First-principles data

r²SCAN+rVV10 with HSE06 band edges gives ScNiBi(110) [F-43m] with a Cr3Si(110) [Pm-3n] overlayer (remark: this method failed a lab check: a barrier's change between two metals on one substrate) an n-SBH of 0.19 eV and a p-SBH of 0.01 eV.

r²SCAN with hybrid band edges predicts that amorphous Ta0.6Ga0.4O2.1 on GaN (remark: a learned potential made the glass; this method failed a lab check: barrier for electrons) has an electron tunneling barrier of 1.352 eV.